DFT results

According to transition-state theory with Eckart tunneling on r2SCAN-D4//ωB97X-D3(BJ), the gas-phase reaction MoO2Br2 + Si(NH2)(OSiH3)3 → MoO2(NHSi(OSiH3)3)Br + HBr (second reactant: a molecular model of an amino group on oxide; surface modeled: silicon oxynitride) (remark: not checked against measurements; another of the model's groups binds in the highest saddle, which may lie too low) has a log10 of the bimolecular rate constant in cm³/(molecule·s) at 100 °C (high-pressure limit) of -23.6, a log10 of the bimolecular rate constant in cm³/(molecule·s) at 200 °C (high-pressure limit) of -22.4, a log10 of the bimolecular rate constant in cm³/(molecule·s) at 300 °C (high-pressure limit) of -21.5 and a log10 of the bimolecular rate constant in cm³/(molecule·s) at 400 °C (high-pressure limit) of -20.9.